| Formula | Symmetry | Functional | Theoretical bandgap energy [eV] |
|---|---|---|---|
| K3UV2Se6 | C2/m | hybrid DFT (HSE06) | 1.34 |